First-principles data

tetragonal Lu2IrPt in P4/mmm, no. 123
functional: r2SCAN meta-GGA
volume: 19 Å³/atom